Computed values

Formula	Space group	Functional	Remark	Result	measured
cubic BeS(110) deposited on pyroxene-type BiGaO$_3$(100)	-	r2SCAN+rVV10	-	work of separation 1.16 J/m²; shortest distance across 1.56 Å; interface dipole 1.84 eV	-
cubic LaRh$_2$(110) deposited on monoclinic NbAs$_2$(001)	-	r2SCAN+rVV10	-	work of separation 3.47 J/m²; shortest distance across 2.34 Å; contact potential -1.13 eV	-
α-Ti$_3$AlC$_2$(0001) deposited on trigonal SiO$_2$(10$\bar{1}$0)	-	r2SCAN+rVV10 with HSE06 band edges	this method failed a lab check: a barrier's change between two metals on one substrate	electron barrier 2.40 eV; hole barrier 5.46 eV	-
rock-salt VC	Fm-3m	r²SCAN	-	shear modulus 229 GPa; Young's modulus 555 GPa	shear modulus 163 GPa (polycrystal, 298 K), Young's modulus 422 GPa
orthorhombic Cu$_3$Sn(100) deposited on fcc Pt(111)	-	r2SCAN+rVV10	-	work of separation 4.02 J/m²; shortest distance across 2.62 Å; contact potential -1.11 eV	-
hexagonal Mo$_2$GaC(0001) deposited on rhombohedral CrCl$_3$(0001)	-	r2SCAN+rVV10 with HSE06 band edges	this method failed a lab check: a barrier's change between two metals on one substrate	electron barrier 0.902 eV; hole barrier 3.01 eV	-
orthorhombic NbB(010) deposited on tetragonal Ti$_5$Si$_4$(100)	-	r2SCAN+rVV10	-	work of separation 4.20 J/m²; shortest distance across 2.28 Å; contact potential 0.372 eV	-
Fm-3m LaBi(100) on Fm-3m LuN(100), fit 2	-	r2SCAN+rVV10	-	shortest distance across 2.50 Å; interface dipole 0.717 eV	-
tetragonal MoO$_2$(100) deposited on palmierite-type Sr$_3$V$_2$O$_8$(0001), lattice match 2	-	r2SCAN+rVV10	-	shortest distance across 2.63 Å; interface dipole 1.56 eV	-
orthorhombic Al$_4$CO$_4$(110) deposited on cubic Si(111)	-	r2SCAN+rVV10	-	shortest distance across 1.70 Å	-
orthorhombic Sr$_3$Sn$_2$O$_7$(100)/cubic SrTiO$_3$(100) interface	-	r2SCAN+rVV10 with HSE06 band edges	-	valence offset (film less substrate) -0.481 eV; conduction offset (film less substrate) 0.314 eV	-
tetragonal LaOBr(001) deposited on rhombohedral Ba$_2$BiSbO$_6$(01$\bar{1}$2)	-	r2SCAN+rVV10	-	shortest distance across 3.38 Å	-
cubic Li$_2$Se(110)/cubic ScNiSb(110) interface	-	r2SCAN+rVV10 with HSE06 band edges	-	valence offset (film less substrate) -3.21 eV; conduction offset (film less substrate) 0.110 eV	-
Fd-3m MgAl2O4(111) on R-3m Ba3As2O8(0001)	-	r2SCAN+rVV10	-	work of separation 2.22 J/m²; shortest distance across 1.88 Å; interface dipole 0.921 eV	-
hexagonal Ti$_3$Se$_4$(10$\bar{1}$0) deposited on monoclinic As$_2$Te$_3$(001)	-	r2SCAN+rVV10	-	shortest distance across 2.53 Å; interface dipole -0.616 eV	-
W3Ta on amorphous Al2O3	-	r²SCAN	a learned potential made the glass; this method failed a lab check: effective work function on HfO₂	effective work function 4.03 eV	-
orthorhombic NiSi(011) deposited on tetragonal AgGaS$_2$(101)	-	r2SCAN+rVV10	-	shortest distance across 2.17 Å; interface dipole -0.0119 eV	-
cubic SrF$_2$(110) deposited on tetragonal BaTe$_2$(112)	-	r2SCAN+rVV10	-	work of separation 0.538 J/m²; shortest distance across 2.62 Å; interface dipole -1.72 eV	-
Cmc21 Sr2Nb2O7(010) on Cmce BaB2Se6(001)	-	r2SCAN+rVV10 with HSE06 band edges	-	valence offset (film less substrate) -1.69 eV; conduction offset (film less substrate) -0.229 eV	-
tetragonal AlInP$_2$(001) [zincblende (100)]/orthorhombic Bi$_2$O$_2$S(110) interface	-	r2SCAN+rVV10 with HSE06 band edges	-	valence offset (film less substrate) 0.477 eV; conduction offset (film less substrate) 1.33 eV	-
Fm-3m Au(110) on R-3m KBiS2(10-14)	-	r2SCAN+rVV10	this method failed a lab check: work of separation	work of separation 1.06 J/m²	-
hexagonal InGaO$_3$(10$\bar{1}$0)/rhombohedral RbTmS$_2$(0001) interface	-	r2SCAN+rVV10 with HSE06 band edges	4f levels left out	valence offset (film less substrate) -2.72 eV; conduction offset (film less substrate) -2.61 eV	-
tetragonal CuMnAs(100) deposited on monoclinic Ba$_2$Bi$_2$O$_5$(100)	-	r2SCAN+rVV10 with HSE06 band edges	this method failed a lab check: a barrier's change between two metals on one substrate	electron barrier 0.581 eV; hole barrier 2.15 eV	-
MoTe$_2$/In2Se3-oct vdW heterojunction	-	r2SCAN+rVV10	unreliable, as it has next to no gap	binding energy 15.7 meV/Å²; spacing 3.66 Å; interface dipole -0.559 eV	-
cubic VN(100) deposited on rhombohedral CuInO$_2$(11$\bar{2}$0)	-	r2SCAN+rVV10 with HSE06 band edges	this method failed a lab check: a barrier's change between two metals on one substrate	electron barrier 0.248 eV; hole barrier 1.44 eV	-
monoclinic ZnSiO$_3$(100)/hexagonal WS$_2$(0001) interface	-	r2SCAN+rVV10 with HSE06 band edges	-	valence offset (film less substrate) -1.37 eV; conduction offset (film less substrate) 2.67 eV	-
GaAs/In$_{0.25}$Al$_{0.5}$Ga$_{0.25}$As$_{0.0625}$P$_{0.9375}$ interface grown on GaAs(001)	-	HSE06+SOC	-	hole barrier from the first layer into the second 0.665 eV; theoretical first layer's gap 1.30 eV	-
Yb on Si(110)	-	r2SCAN with HSE06 band edges	-	electron barrier 0.446 eV; hole barrier 0.672 eV	Yb on Si: Schottky barrier for holes 0.64 eV ((100) face, p-type, polycrystalline contact, I-V)
Sr$_3$Al$_2$As$_4$	#15	r2SCAN+rVV10	-	work of adhesion to Ag(001) by r2SCAN+rVV10 1.05 J/m²	-
GaSb/GaSb$_{0.5625}$As$_{0.4375}$ interface grown on GaSb(001)	-	HSE06+SOC	-	electron barrier from the first layer into the second -0.414 eV; hole barrier from the first layer into the second 0.0581 eV; theoretical first layer's gap 0.589 eV; theoretical second layer's gap 0.234 eV	-
tetragonal MoO$_2$(100) deposited on cubic Cu$_3$TaS$_4$(110), lattice match 2	-	r2SCAN+rVV10	-	shortest distance across 1.85 Å; interface dipole 1.14 eV	-
bilayer VRuTe4	-	r2SCAN+rVV10	-	normal stiffness 58.4 GPa/nm; shear stiffness 21.7 GPa/nm; gap between the layers' outermost nuclei 2.72 Å	-